Simulation summary

r²SCAN gives ordered Sn$_{0.5}$Si$_{0.5}$O$_2$ (#51) (under 1.5 GPa) an electron effective mass of 0.56 m_e.
GGA-PBEsol gives In$_2$BAlN$_4$ (#82) an electron effective mass of 0.21 m_e.
mBJ predicts that HfGeO$_4$ (#88) ([100], [001] shear strain component = +6.75%) (remark: doubtful) has an electron effective mass of 0.89 m_e.
LDA predicts that hexagonal diamond Si (P63/mmc) (+1.6% uniaxial strain along [0001]) has an electron effective mass of 0.27 m_e. Experimentally, unstrained Si (phase not stated) has an electron mass of 0.19 m_e (lowest value of the anisotropic mass).
PBE+D4 predicts that a nanosheet of GaAl$_2$In$_3$Se$_4$Te$_2$ (+1.5% uniaxial strain along the shortest lattice vector) has an electron effective mass of 0.21 m_e.
GGA-PBEsol gives ordered BaHf$_{0.5}$Zr$_{0.5}$O$_3$ (#123) (under biaxial strain of -2.4% in the (110) plane, other dimensions fixed) an electron effective mass of 0.46 m_e.
AM05 predicts that BaSrZr2O6 (Amm2) (+2.4% uniaxial strain along [001]) has an electron effective mass of 0.53 m_e.
LAK gives MgPbSe$_2$ (#156) (under 2 GPa) an electron effective mass of 0.47 m_e.
LDA predicts that InScSe$_3$ (#156) has an electron effective mass of 0.64 m_e.
r2SCAN+rVV10 gives MnMgO$_2$ (#12) an electron effective mass of 0.38 m_e.
GGA-PBEsol predicts that SnHfO$_4$ (#65) has an electron effective mass of 0.33 m_e.
MS2 gives Ge$_2$SnTiO$_6$ (#123) an electron effective mass of 0.29 m_e.